According to r2SCAN, As substituting for Si at the Σ19 (331)[1-10] symmetric tilt grain boundary in diamond-cubic Si (substituting for Si 1.2 Å from the boundary plane, charge +1, one solute atom per 0.97 nm²) (remark: not checked against measurements; no finite-size charge correction) has a segregation energy relative to a substitutional site in bulk Si (negative = favorable segregation) of -0.10 eV.